| Formula | Space group | Case | Functional | Result |
|---|---|---|---|---|
| LuHfNi$_2$Ga$_4$ | #38 | - | DFT (PBEsol) | density of states N(E) averaged over approximately E$_F$ ± 0.2 eV 0.239 states/eV per atom |
| Mg$_3$La$_3$Pt$_2$Pd | #189 | (0001)-plane biaxial strain: +1% | MS1 | density of states N(E) averaged over approximately E$_F$ ± 0.2 eV 0.712 states/eV per atom; strain energy 1.159 meV atom⁻¹; half-trace of the in-plane stress tensor (compression negative) 0.755 GPa |
| TiW$_2$Al$_5$ | #123 | +0.5% uniaxial strain parallel to [110] | BEEF-vdW | density of states N(E) averaged over approximately E$_F$ ± 0.2 eV 0.636 states/eV per atom; strain energy 0.292 meV atom⁻¹; uniaxial stress (tension positive) 1.200 GPa |
| hexagonal Cd2WNbN4 | P-6m2 | at 10 GPa | TPSS | density of states N(E) averaged over approximately E$_F$ ± 0.2 eV 0.347 states/eV per atom |
| Ni3C2 | P4/mbm | at 6 GPa | revTPSS | density of states N(E) averaged over approximately E$_F$ ± 0.2 eV 0.716 states/eV per atom |
| Pt$_4$Ni$_5$ | #139 | - | r2SCAN meta-GGA | density of states N(E) averaged over approximately E$_F$ ± 0.2 eV 1.176 states/eV per atom; spin polarisation in the vicinity of the Fermi level -70.99 %; largest atomic spin magnetic moment 0.923 Bohr magnetons |
| HfZrVTe6 | R3 | - | r²SCAN+D3(BJ) | density of states N(E) averaged over approximately E$_F$ ± 0.2 eV 0.449 states/eV per atom; spin polarisation in the vicinity of the Fermi level 59.19 %; largest atomic spin magnetic moment 1.954 Bohr magnetons |
| YInI | P-3m1 | - | r²SCAN+D3(BJ) | density of states N(E) averaged over approximately E$_F$ ± 0.2 eV 0.111 states/eV per atom |
| Sc$_2$AsTe | #166 | +1% uniaxial strain parallel to [11$\bar{2}$0] | r²SCAN+SOC | density of states N(E) averaged over approximately E$_F$ ± 0.2 eV 0.474 states/eV per atom; Fermi velocity averaged over the Fermi surface 4.596 10⁵ m/s |
| TaRuCoNi | #47 | - | SOGGA | density of states N(E) averaged over approximately E$_F$ ± 0.2 eV 0.886 states/eV per atom; Fermi velocity averaged over the Fermi surface 2.954 10⁵ m/s; spin polarisation in the vicinity of the Fermi level -0.55 %; largest atomic spin magnetic moment 0.648 Bohr magnetons |
| Ti$_4$Si$_3$Ge | #10 | +3% uniaxial strain parallel to [100] | r²SCAN+rVV10 | density of states N(E) averaged over approximately E$_F$ ± 0.2 eV 0.542 states/eV per atom |
| Pd$_2$NiSn$_4$ | #12 | - | optPBE-vdW | density of states N(E) averaged over approximately E$_F$ ± 0.2 eV 0.418 states/eV per atom |
| MoPt3 | Pmmn | - | r2SCAN meta-GGA | density of states N(E) averaged over approximately E$_F$ ± 0.2 eV 0.657 states/eV per atom; Hill-averaged shear modulus G$_H$ 104.0 GPa; Hill-averaged Young's modulus 278.8 GPa; ν (Hill average) 0.340; longitudinal wave velocity of the polycrystalline aggregate 4.798 km/s; speed of sound (shear waves, polycrystal) 2.365 km/s |
| Ti$_4$VC$_2$N$_3$ | #160 | - | r²SCAN-L | density of states N(E) averaged over approximately E$_F$ ± 0.2 eV 0.351 states/eV per atom |
| Ag$_6$ZnGa | #187 | - | HSE06 hybrid DFT | density of states N(E) averaged over approximately E$_F$ ± 0.2 eV 0.206 states/eV per atom |
| Rh$_2$Ga$_2$Sn | #164 | - | vdW-DF3-opt1 | density of states N(E) averaged over approximately E$_F$ ± 0.2 eV 0.564 states/eV per atom |